{"compound": "one Mn atom on free-standing graphene with a single C vacancy", "method": "RPBE on r2SCAN+rVV10 geometries", "remark": "the same calculation in r2SCAN+rVV10 missed its lab check", "maximum binding energy over all sites, relative to the free atom (positive = bound) [eV]": 5.48, "transition-state energy for penetration relative to the free atom [eV]": -2.62, "energy relative to an adatom on the pristine sheet at its deepest site [eV]": -5.72, "ΔETS for passing through the sheet (ref. adatom on pristine sheet) [eV]": -2.86}